Simulation summary

- hydroxylated wurtzite ZnO(0001) with a bridging OH density of 5.6 × 10¹⁴ cm⁻², surface Zn atom (bonded to 5 O; 1.2 Å below the adsorbate-free surface's top heavy atom; one of 2 alike) beside the adsorbed product of the step O-H* + O-InMe2* → (O)2InMe* + CH4 (earlier: InMe3 binds at O-H and loses Me as CH4), coverage 0.92 per nm²: HSE06 ΔSCF on r2SCAN+rVV10 geometries (remark: its lab check passed, but had no case like this; the slab has an unscreened polarization field; the slab's own field lowers the top's lines by roughly 0.2 eV against the substrate's; its calibration, in a metal, may not carry over; the product may have lower forms) Zn 2p3/2 binding energy (referenced to the vacuum level of the adsorbate-free surface, calibrated to one measured line) 1023.96 eV